With WC, we obtain for Hg4SiGe3 (R3m, no. 160) (remark: doubtful: it includes the strain energy of another functional's geometry) an E_form of 0.33 eV atom⁻¹. With HSE06, we obtain for scandium indium gallium nitride (Sc2In2GaN5) (R-3m, no. 166) an E_form of -0.70 eV atom⁻¹. Calculations on Sc3Se2S2 (C2/m, no. 12) with BEEF-vdW (remark: doubtful: it includes the strain energy of another functional's geometry) yield an E_form of -1.83 eV atom⁻¹. Calculations on scandium nickel gallium germanide (Sc3NiGa3Ge2) (P-62m, no. 189) with LDA yield an E_form of -0.77 eV atom⁻¹. With TM, we obtain for the Ta-Nb-W-Mo compound TaNbWMo (Imm2, no. 44) (remark: doubtful: it includes the strain energy of another functional's geometry) an E_form of -0.11 eV atom⁻¹. Calculations on Ca3Co2O6 (R-3c) with r2SCAN yield an E_form of -2.39 eV atom⁻¹. Calculations on the Mg-Ru-Ga compound Mg2RuGa (P63/mmc, no. 194) with PET-OMAD-S (machine-learned potential) yield an E_form of -0.19 eV atom⁻¹. With MS0, we obtain for AgCuHgSnSe4 (Aem2) (remark: doubtful: it includes the strain energy of another functional's geometry) an E_form of -0.18 eV atom⁻¹.